{"compound": "BaAl4S7", "space_group": "Pmn21", "system": "(100) slab, AlS2 termination above Al2S2, from the bulk band edges", "method": "HSE", "IP [eV]": 6.95}
{"compound": "Cu2GaAlSe2S2", "space_group": "C2", "system": "(11-1) slab, S termination above Al, from the bulk band edges", "method": "HSE", "IP [eV]": 6.30}